## Bi2MgVO6 in P21/c
r²SCAN+U results
NN V–O separation: 1.86 angstrom
NN Mg–O separation: 2.07 angstrom
NN Bi–O separation: 2.27 angstrom

## Zr₆IrAs₂ in No. 189
r2SCAN results
ρ × λ (worst axis): 27.3 ×10⁻¹⁶ Ω m²

## PbYAgF₆ in No. 163
r2SCAN results
electron band mass: 0.83 m0

## PdPtAg in No. 156
r2SCAN results
average Bader volume of Pd: 15.2 Å^3
average Bader volume of Pt: 16.8 Å^3
average Bader volume of Ag: 14.9 Å^3

## Rb₂LiCl₃ in No. 63
r²SCAN+rVV10 results
energy above the convex hull: 2 meV atom⁻¹
E_coh per atom: 3.43 eV per atom
mass density: 2.88 g cm⁻³

## MgFe4P12 in Im-3
r2SCAN results
real part of the dielectric function at 633 nm: 18
imaginary part of the dielectric constant at a wavelength of 633 nm: 8.6

## Cu₆Au₂Ge in No. 10
r2SCAN results
calculated band gap in the presence of spin-orbit coupling: 0.00 eV

## MgTaRhIr in F-43m
r2SCAN results
lightness (L*): 72
color coordinate a*: 6
b* coordinate in CIELAB colour space: 3
chroma C*: 7

## LaYNiPd in Amm2
r2SCAN results
number of 3d electrons per nickel atom in filled states: 8.9
occupied Ni 3d band center relative to the Fermi level: -1.61 eV
number of 4d electrons per palladium atom in filled states: 9.2
occupied Pd 4d band center relative to the Fermi level: -3.62 eV

## WMoSe₂S₂ in No. 187
r²SCAN+rVV10 results
electric field gradient (EFG) Vzz at selenium nuclei: -10.0 ×10²¹ V/m²
EFG asymmetry parameter η at the Se site: 0.00
electric field gradient (EFG) Vzz at sulfur nuclei: -5.22 ×10²¹ V/m²
EFG asymmetry parameter η at the S site: 0.00
S quadrupolar coupling constant CQ (absolute value): 8.76 MHz
highest zero-field quadrupole resonance frequency of the S nuclei: 4.38 MHz

## C₁₈H₂₀Li₂O₁₂ in No. 2
r²SCAN+rVV10 results
hole effective mass along a direction 12° from [11̄0]: 0.79 m0
hole effective mass along a direction 10° from [110]: 1.9 m0

## LaCeH₂Se₂ in No. 187
HSE06 results
calculated direct band gap: 2.68 eV

## Pd₂Cu₃Au in No. 65
r2SCAN results
bare plasma frequency ωpl: 5.92 eV
rms band velocity at the Fermi level: 8.62 ×10⁵ m/s
product of resistivity and mean free path: 12.6 ×10⁻¹⁶ Ω m²
smallest intraband plasma frequency: 5.85 eV
maximum Drude plasma frequency: 6.05 eV
ρλ product along the best axis: 12.2 ×10⁻¹⁶ Ω m²

## HfZr₄Rh in No. 12
r2SCAN results
number of 5d electrons per hafnium atom in filled states: 2.9
occupied Hf 5d band center relative to the Fermi level: -1.74 eV
number of 4d electrons per zirconium atom in filled states: 3.1
occupied Zr 4d band center relative to the Fermi level: -1.79 eV
number of 4d electrons per rhodium atom in filled states: 8.2
occupied Rh 4d band center relative to the Fermi level: -3.25 eV

## Cs₂AmBr₆ in No. 164
r²SCAN+rVV10 results
average partial charge on cesium by Bader partitioning: 0.86 e
average partial charge on americium by Bader partitioning: 1.94 e
average partial charge on bromine by Bader partitioning: -0.61 e

## MgPd6Au8 in R-3
r2SCAN results
interband contribution to ε2 at 0.5 eV: 72
interband contribution to ε2 at 0.75 eV: 35
interband contribution to ε2 at 1 eV: 28
interband contribution to ε2 at 1.25 eV: 25
interband contribution to ε2 at 1.5 eV: 23
interband contribution to ε2 at 2 eV: 19